DFT results

## TiN/o-Hf₀.₅Zr₀.₅O₂/TiN stack in short circuit ((001)-oriented Pca2_1 film, Ti-terminated (111) electrodes), 8 cation planes thick, ordered alloy, rock-salt TiN strained to fit the film, abrupt single-domain model, polarization counted from cubic fluorite, polarized from bottom to top, with one added H atom between cation planes 2 and 3 from the bottom, one per 79 Å², neutral cell
spin-polarized r2SCAN+rVV10 on geometries relaxed without spin results
remark: not checked against measurements; the defect may be spread over several sites; the film became distorted at an interface
E_f of the added H vs. H₂ at 0 K (uncorrected): 0.85 eV